Formula; Space group; Case; Functional; Remark; Result
4H-SiC; -; platinum at an interstitial site, net spin 1 μB at charge +1 and 0 μB at charge 0; HSE06 + one-dimensional multiphonon theory; "depends on where the coupling is taken; such values missed their lab check badly, and real capture can be far faster"; "direct MPE hole capture cross section at room temperature (initial charge 0) 1.6e-16 cm²; direct MPE hole capture cross section at 150 K (initial charge 0) 1.7e-16 cm²; direct MPE hole capture cross section at 450 K (initial charge 0) 1.9e-16 cm²; direct multiphonon hole capture coefficient at room temperature for the defect in charge state 0 1.5e-09 cm³/s; local Arrhenius activation energy of the cross-section for capturing a hole at charge 0, near 300 K 0.00 eV"
GaN; -; molybdenum at an interstitial site, net spin 0 μB at charge +4 and 1 μB at charge +3, in a metastable form at charge +3; HSE06 + one-dimensional multiphonon theory; "the repulsion is overstated; such values missed their lab check badly, and real capture can be far faster"; "direct MPE hole capture cross section at room temperature (initial charge +3) 1.7e-21 cm²; direct MPE hole capture cross section at 150 K (initial charge +3) 3.1e-23 cm²; direct MPE hole capture cross section at 450 K (initial charge +3) 1e-20 cm²; direct multiphonon hole capture coefficient at room temperature for the defect in charge state +3 1.7e-14 cm³/s; local Arrhenius activation energy of the cross-section for capturing a hole at charge +3, near 300 K 0.13 eV"
monoclinic HfO₂; P2₁/c, #14; substitutional fluorine on the oxygen site, on the O site with 3 Hf neighbours at a mean 2.08 Å, net spin 1 μB at charge 0 and 0 μB at charge -1; DD-r2SCAN + one-dimensional multiphonon theory with HSE06 coupling; "a lower electronic state was found; near or past the s-wave limit, so it only shows fast capture; such values missed their lab check badly, and real capture can be far faster"; direct nonradiative multiphonon electron capture cross section at room temperature, initial charge state 0 3.4e-14 cm²
diamond cubic Si; Fd-3m; Sn on Si's site next to a vacancy of Si, net spin 2 μB at charge 0 and 1 μB at charge -1; r2SCAN + one-dimensional multiphonon theory with HSE06 coupling; "it has rearranged away from the named sites; the spin is unsure; from an extrapolated curve; other routes probably dominate; such values missed their lab check badly, and real capture can be far faster"; direct MPE hole capture cross section at room temperature (initial charge -1) 7.9e-24 cm²
β-Si₃N₄; -; iridium at an interstitial site, net spin 1 μB at charge 0 and 0 μB at charge -1; HISS + one-dimensional multiphonon theory with HSE06 coupling; "the carrier changes its orbital on the way; such values missed their lab check badly, and real capture can be far faster"; direct nonradiative multiphonon electron capture cross section at room temperature, initial charge state 0 1e-18 cm²
low quartz (SiO₂); -; substitutional magnesium on the silicon site, net spin 1 μB at charge -1 and 0 μB at charge -2; r2SCAN + one-dimensional multiphonon theory with HSE06 coupling; "from an extrapolated curve; other routes probably dominate; such values missed their lab check badly, and real capture can be far faster"; direct MPE hole capture cross section at room temperature (initial charge -2) 1.5e-20 cm²
InGaZnO₄; P2/m, #10; vacancy on the indium sublattice next to substitutional lithium on the zinc site, with its cations ordered, on the In site with 6 O neighbours at a mean 2.19 Å, net spin 2 μB at charge 0 and 1 μB at charge -1; r2SCAN + one-dimensional multiphonon theory with HSE06 coupling; "the same atoms are lower as another defect; such values missed their lab check badly, and real capture can be far faster"; direct nonradiative multiphonon electron capture cross section at room temperature, initial charge state 0 1e-18 cm²
alpha-Al₂O₃; R3̄c, #167; substitutional chromium on the aluminum site, net spin 3 μB at charge 0 and 4 μB at charge -1; DD-r2SCAN + one-dimensional multiphonon theory with HSE06 coupling; "from an extrapolated curve; such values missed their lab check badly, and real capture can be far faster"; direct nonradiative multiphonon electron capture cross section at room temperature, initial charge state 0 1.7e-18 cm²